When Sn2H7N3O2 (P-1) is calculated with DD-PBE0, the calculated band gap is 5.00 eV.
We ran HSE on ordered GaSb0.5As0.5 (#187) and found that its calculated band gap is 0.00 eV. In the lab, GaSb0.5As0.5 (alloy, F-43m) shows a band gap of 0.81 eV.
When C1 O2 (#136) is calculated with HSE06+D3, the calculated band gap is 8.32 eV.
We ran GGA-PBEsol on the hafnium tungsten oxide HfWO5 (#8) and found that its calculated band gap is 0.81 eV.
When ZrNiSi3 (P2/m) is calculated with OFR2, the calculated band gap is 0.00 eV.
When Co5Ni3Pd2 intermetallic (#38) is calculated with HSE, the calculated band gap is 0.00 eV.
We ran r²SCAN on Mn5Ni (Amm2) (+1% uniaxial strain along [010]) and found that its calculated band gap is 0.00 eV.
When the titanium hafnium carbide Ti2HfC (#194) is calculated with r²SCAN, the calculated band gap is 0.00 eV.
We ran GW (G0W0 from r2SCAN) on C28H32ZnO9 (#5) (using the C28H32CdO9 cell parameters) and found that its calculated band gap is 5.09 eV.
When ordered Cs0.5K2Li0.5Bi (#156) is calculated with HSEsol, the calculated band gap is 0.33 eV.
When rhombohedral WS2 (+0.5% [1-100] uniaxial strain) is calculated with rev-vdW-DF2, the calculated band gap is 0.97 eV. Experimentally, unstrained WS2 (3R, R3m) has an optical gap of 2.07 eV.
We ran r2SCAN+rVV10 on InGeS3 (C2/m) and found that its calculated band gap is 0.96 eV.
When NbRu2Al (P4/mmm) (-0.5% biaxial strain in the (100) plane) is calculated with r²SCAN, the calculated band gap is 0.00 eV.
When Cd1 Ge1 O6 Te1 (#163) is calculated with HSE, the calculated band gap is 3.81 eV.
When the tin sulfide Sn3S (#25) is calculated with PBEsol+D3(BJ), the calculated band gap is 0.00 eV.
We ran MN15 on Ba4 Li1 Nb2 O12 Ta1 (#139) (using the LiSr4TaNb2O12 cell parameters) and found that its calculated band gap is 5.86 eV.
When the indium copper chromium sulfide In2CuCrS4 (#38) is calculated with HSE, the calculated band gap is 0.00 eV.
We ran HSE on As3 B5 P1 Sb1 (#160) (biaxially strained by +2% in the (10-10) plane) and found that its calculated band gap is 0.83 eV.
When the strontium hafnium selenide Sr2HfSe4 (#11) is calculated with r2SCANh, the calculated band gap is 3.08 eV.
We ran vdW-DF-cx on the lutetium indium chloride LuInCl6 (#15) and found that its calculated band gap is 3.45 eV.
When Co5PtPdNi3 intermetallic (#38) is calculated with HSE, the calculated band gap is 0.00 eV.
When C4H6I2N2Zn (#63) (external pressure of 2 GPa) is calculated with HSE06+D3(BJ), the calculated band gap is 4.85 eV.
We ran vdW-DF-C09 on the tungsten titanium tin selenide WTiSn2Se8 (#12) (biaxially strained by -1% in the (001) plane) and found that its calculated band gap is 0.00 eV.
When the magnesium cadmium zinc oxide MgCdZn4O6 (#143) is calculated with HSEsol, the calculated band gap is 2.43 eV.